DFT results

Crystal, Symmetry, System, Method, Remark, Result, observed
rhombohedral NbSc2LiO6, R3, "biaxial ε_∥ = +4.5%, (0001) plane", DFT-LDA, -, V/N 11.7 A^3/atom, -
trigonal CaSrNBr, P-3m1, -, HSE06 hybrid DFT, -, calculated band gap 3.16 eV, -
SrCuBi, P-6m2, -, DFT (PBEsol), -, Debye temperature (elastic) 210.7 K, -
HgAlSBr, P3m1, -, r2SCAN+D3(BJ), -, calculated lowest direct bandgap 2.285 eV, -
Ca2PtAu, P4/mmm, -, DFT (PBEsol), doubtful, density of electronic states g(E) within roughly 0.2 eV on either side of the Fermi level 0.412 states/eV per atom, -
orthorhombic RhCa2Si, Amm2, -, DFT (PBEsol), -, density of electronic states g(E) within roughly 0.2 eV on either side of the Fermi level 0.556 states/eV per atom; average Fermi velocity 3.788 10⁵ m/s; Voigt–Reuss–Hill shear modulus 22.11 GPa; Hill-averaged Young's modulus 57.87 GPa; direction-averaged Drude plasma frequency 3.575 eV; orientation-averaged ρλ product 18.43 10⁻¹⁶ Ω m², -
monoclinic GaInMg2Li2O6, C2, -, r2SCAN meta-GGA, -, calculated band gap 3.72 eV, -
tetragonal Bi2TlIn, I-42d, -, SevenNet-0 (machine-learned potential), -, V/N 41.2 A^3/atom, -
rhombohedral RbCsHCl, R3m, "biaxial ε_∥ = +1.6%, (0001) plane", r2SCAN meta-GGA, without LO-TO splitting, maximum zone-center phonon frequency (no LO-TO splitting) 541 cm-1, -
CsRbS, P63/mmc, -, r2SCAN meta-GGA, doubtful, orientationally averaged effective hole mass (harmonic average) 0.831 m_0, -
In3SbSe2, I4/mmm, +0.8% uniaxial strain along [110], r2SCAN meta-GGA, -, calculated band gap 0.00 eV, -
Ba4Te3O, Pm-3m, -, DFT (PBEsol), -, ΔE_f -1.68 eV/atom, -
tetragonal TaF4, I4/mmm, "-3% equibiaxial strain in (001), other strain components zero", HSE06+D3(BJ), -, density of electronic states g(E) within roughly 0.2 eV on either side of the Fermi level 0.216 states/eV per atom; strain energy 30.76 meV per atom; half-trace of the in-plane stress tensor (compression negative) -13.37 GPa, -
monoclinic Al2Au2SSe3, C2, -, DFT-LDA, doubtful: it relaxed to a cell whose proportions differ from the given one's by over 8%, ΔE_f -0.53 eV/atom, -
cubic TaKF6, Fm-3m, -, SevenNet-l3i5 (machine-learned potential), -, ΔE_f -3.32 eV/atom, -
tetragonal BaO, P42/mnm, -, r2SCAN meta-GGA, -, a 6.974 Å; cell parameter along the c axis 4.450 Å; crystal density 4.705 g/cc; mean NN distance 2.574 Å, BaO (Fm-3m): density 5.992 g/cm³